DFT (r2SCAN) gives a substitutional Sc impurity at the In site in c-In2O3 (In site with C2 symmetry, charge state +2) a distance between Sc and its 2 nearest O neighbours of 2.08 angstrom, a k_stretch(Sc–O) for the 2 nearest O atoms of 5.9 eV/Å², a scandium–oxygen separation for the 3rd to 4th closest neighbouring oxygen atoms of 2.10 angstrom, a k_stretch(Sc–O) for the 3rd–4th nearest O of 4.2 eV/Å², a scandium–oxygen separation for the 5th to 6th closest neighbouring oxygen atoms of 2.11 angstrom and a Sc–O stretching force constant for the 5th to 6th nearest O atoms of 6.2 eV/Å².